monoclinic RbCdInI4Br2 [C2], +0.75% biaxial strain in the (001) plane
functional: DFT-PBEsol
strain energy: 0.301 meV/atom
average in-plane stress (σ_xx + σ_yy)/2 (tensile > 0): 0.175 GPa

cubic YSe [Fm-3m], on the lattice of YS
functional: DFT-PBEsol
bulk modulus B_0: 146 GPa
observed: unstrained YSe (Fm-3m): bulk modulus 82 GPa

Mg2Ni3Si [R-3m]
functional: MS-PBEl
D(E) averaged from about 0.2 eV below to about 0.2 eV above E_F: 0.386 states/eV per atom

triclinic C12H14Cl2P2O8 [P-1]
functional: rVV10
remark: without LO-TO splitting
highest-frequency Γ mode without LO–TO splitting: 3131 cm^-1